Calculated properties

compound  space group  functional  result
Cr₃IrN  Pm-3m  PBEsol+DMFT  maximum PM-phase persistent d-shell moment 0.565 μB; highest instantaneous on-site magnetic moment of the d electrons 2.096 μB; quasiparticle mass enhancement 1.535
tetragonal rutile VO₂  -  PBEsol+DMFT  maximum PM-phase persistent d-shell moment 0.652 μB; highest instantaneous on-site magnetic moment of the d electrons 1.574 μB; quasiparticle mass enhancement 2.024
cubic SrNbO₃  -  PBEsol+DMFT  maximum PM-phase persistent d-shell moment 0.167 μB; highest instantaneous on-site magnetic moment of the d electrons 1.492 μB; quasiparticle mass enhancement 1.222
BaMnSO  P2₁/m  PBEsol+DMFT  maximum PM-phase persistent d-shell moment 4.739 μB; highest instantaneous on-site magnetic moment of the d electrons 4.766 μB
Rh₂AlB₂  I4/mmm  PBEsol+DMFT  maximum PM-phase persistent d-shell moment 0.057 μB; highest instantaneous on-site magnetic moment of the d electrons 1.212 μB; quasiparticle mass enhancement 1.069
alpha2-Ti₃Al  -  PBEsol+DMFT  maximum PM-phase persistent d-shell moment 0.145 μB; highest instantaneous on-site magnetic moment of the d electrons 1.671 μB; quasiparticle mass enhancement 1.224
TaNi₂Si₂  I4/mmm  PBEsol+DMFT  maximum PM-phase persistent d-shell moment 0.038 μB; highest instantaneous on-site magnetic moment of the d electrons 0.944 μB; quasiparticle mass enhancement 1.103
V₃Mo  Cmcm  PBEsol+DMFT  maximum PM-phase persistent d-shell moment 0.369 μB; highest instantaneous on-site magnetic moment of the d electrons 1.930 μB; quasiparticle mass enhancement 1.301